Calculated properties

- AlSbP2I2 (space group #10): PET-MAD-S 1.6 (machine-learned potential) (remark: doubtful: it relaxed to a cell whose proportions differ from the given one's by over 8%) arithmetic mean of the Voigt and Reuss shear moduli 14.61 GPa, E_Hill 37.45 GPa
- NaTl-type LiCd (space group #227): PBEsol+D3(BJ) electronic DOS in a window of about ±0.2 eV centered on the Fermi energy 0.309 states/eV per atom, average v_F 10.77 10⁵ m/s